{"compound": "carbon interstitial near the interface of nitrided SiO2 on polar 4H-SiC surfaces", "system": "1.2 Å into the amorphous SiO2 from interface 1, the Si face, (0001), of 4H-SiC against nitrided SiO2, bonded to 1 C + 1 H at charge +2, bonded to 1 C + 1 H + 2 Si at charge -2", "method": "HSE06 hybrid DFT", "remark": "one site in one model; a metastable level; the defect moves or rebonds away from this site; this method missed its lab check", "transition level above valence band of 4H-SiC (-1/-2) [eV]": 3.09, "transition level below conduction band of 4H-SiC (-1/-2) [eV]": 0.05, "transition level above valence band of amorphous SiO2 (-1/-2) [eV]": 5.64, "transition level below conduction band of amorphous SiO2 (-1/-2) [eV]": 1.83}